First-principles data

PBEsol+D3(BJ) predicts that antimony sulfide (space group #11) has a mh* (harmonic average over directions) of 0.340 m_0.
SevenNet-0+D3(BJ) (machine-learned potential) predicts that Na2MgCl2Br2 (space group #65) has a lowest optical-branch frequency at the BZ center (negative for an imaginary mode) of 69.36 cm⁻¹.
HSE06 predicts that MgCN2 (space group R-3m) (-0.5% biaxial strain in the (11-20) plane) has a calculated Eg of 5.18 eV.
LDA gives Ta5CoRu5Pt (space group #44) an average DOS within approximately ±0.4 eV of the Fermi level of 0.787 states/eV per atom.
LDA gives InIrF6 (space group #148) (remark: without LO-TO splitting) a highest-frequency Γ mode without LO–TO splitting of 575 cm⁻¹.
PBEsol gives TiBi (space group #198) (keeping the ZrBi lattice) a bulk elastic modulus of 52 GPa.
r2SCAN predicts that InZrN2 (space group P4/mmm) has a cell volume per atom of 12.7 Å3/atom.
rVV10 predicts that krypton (space group #225) (under 6 GPa) (remark: doubtful) has a mh* (harmonic average over directions) of 0.963 m_0.
r2SCAN gives TiMnO3 (space group R3c) (at 5 GPa) a calculated minimum vertical band gap of 1.570 eV.
LDA gives Sc3Sn (space group Pm-3m) (on the lattice of Ti3Sn) an average DOS within approximately ±0.2 eV of the Fermi level of 1.303 states/eV per atom, a mean Fermi speed of 2.301 10⁵ m/s, a Hill-averaged shear modulus GH of 65.32 GPa, a Young's modulus (Voigt–Reuss–Hill average) of 173.0 GPa, an elastic constant C11 of 213.4 GPa and an elastic constant C12 of 139.3 GPa.
r2SCAN gives Nb3VAs4Te4 (space group #5) (under 8 GPa) a lattice parameter along the a axis of 6.345 Å, a b lattice parameter of 12.62 Å, a c-axis length of 6.348 Å, a ρ of 8.050 g/cm³, a mean NN distance of 2.691 Å and a smallest first-neighbour distance of vanadium of 2.689 Å.
PBEsol gives OsBi6O12 (space group R-3) (at 8 GPa) a cell volume per atom of 13.9 Å3/atom.
r2SCAN gives Sc4InGaN2 (space group P-6m2) a cell volume per atom of 16.4 Å3/atom.
PBEsol predicts that SrCrFeP2 (space group #119) has a lowest optical-branch frequency at the BZ center (negative for an imaginary mode) of 124.7 cm⁻¹.
rev-vdW-DF2 predicts that HfPtO4 (space group #12) has a lowest optical-branch frequency at the BZ center (negative for an imaginary mode) of 60.94 cm⁻¹.
PBEsol gives chromium metal (space group #223) an optical reflectivity at a wavelength of 589 nm of 66.28 %, a n(589 nm) of 3.568, an extinction coefficient κ (λ = 589 nm) of 4.633, a n(193 nm) of 0.859 and an extinction coefficient κ (λ = 193 nm) of 2.545. In the lab, Cr (Im-3m) shows a refractive index of 3.19 (at 633 nm).
r2SCAN predicts that Fe3Pt4Cu (space group #123) has a polycrystalline transverse sound velocity of 2.313 km/s and a θD^el of 322.1 K.
LDA predicts that SnPtS3Se (space group #6) has a mh* (harmonic average over directions) of 0.696 m_0.
r2SCAN+rVV10 gives TiMnTe4 (space group #12) ((100) biaxial strain, ε = +0.8%) an average DOS within approximately ±0.2 eV of the Fermi level of 0.401 states/eV per atom, a spin polarization near the Fermi level of 55.76 %, a maximum site-projected spin moment of 3.710 μ_B, an E_strain of 0.608 meV/atom and an avg. in-plane stress (+ = tension) of 0.493 GPa.
EAM (force field) predicts that Fe3Pt2Ni (space group #12) (remark: without LO-TO splitting) has a highest-frequency Γ mode without LO–TO splitting of 261 cm⁻¹.
PBEsol gives TiNi2Al (space group #225) ((001) biaxial strain, ε = -1.6%) an average DOS within approximately ±0.2 eV of the Fermi level of 0.847 states/eV per atom, a mean Fermi speed of 2.877 10⁵ m/s, an E_strain of 3.767 meV/atom and an avg. in-plane stress (+ = tension) of -2.802 GPa.
EAM (force field) predicts that PtPdCo3 (space group Imm2) has a Hill-averaged shear modulus GH of 56.76 GPa, a Young's modulus (Voigt–Reuss–Hill average) of 155.9 GPa, a polycrystalline Poisson's ratio ν (Hill average) of 0.374, a speed of sound (longitudinal, polycrystalline) of 4.736 km/s, a polycrystalline transverse sound velocity of 2.127 km/s and a θD^el of 306.4 K.
SCAN gives Ta2MoO8 (space group #35) a mh* (harmonic average over directions) of 2.331 m_0.
PBEsol gives Mn3FeCo2Ni6 (space group #25) ((001) biaxial strain, ε = -2%) an average DOS within approximately ±0.4 eV of the Fermi level of 1.216 states/eV per atom, a spin polarization near the Fermi level of 17.68 %, a maximum site-projected spin moment of 2.646 μ_B, an E_strain of 12.71 meV/atom and an avg. in-plane stress (+ = tension) of -9.760 GPa.
GW (G₀W₀@HSE06) predicts that Ga4BPAs4 (space group Imm2) has a calculated minimum vertical band gap of 1.123 eV.
r2SCAN gives GaAl6NAs6 (space group #8) (uniaxially strained by -2.4% along [100]) a lattice parameter along the a axis of 16.32 Å, a b lattice parameter of 3.923 Å, a c-axis length of 9.502 Å, a ρ of 4.049 g/cm³, a mean NN distance of 2.293 Å and a smallest first-neighbour distance of nitrogen of 1.914 Å.
r2SCAN predicts that TiCrB4 (space group #191) has a formation energy from the elements of -0.66 eV per atom.
HSE06+D3(BJ) predicts that Zr2S3Se (space group Fmm2) has a lowest optical-branch frequency at the BZ center (negative for an imaginary mode) of 97.36 cm⁻¹.
LDA gives TiMoReS6 (space group P3m1) an average DOS within approximately ±0.2 eV of the Fermi level of 0.499 states/eV per atom and a maximum site-projected spin moment of 0.001 μ_B.
GW (G₀W₀@HSE06) predicts that silver indium telluride (space group #4) has a median photon energy of the optical transitions of 3.917 eV.
r2SCAN+SOC gives CaInPb (space group #194) (under 2 GPa) a cell volume per atom of 27.2 Å3/atom.
rev-vdW-DF2 gives ordered Zr0.5Ti0.5Te2 (space group #10) ((100) biaxial strain, ε = -1.2%) an E_strain of 2.303 meV/atom and an avg. in-plane stress (+ = tension) of -1.056 GPa.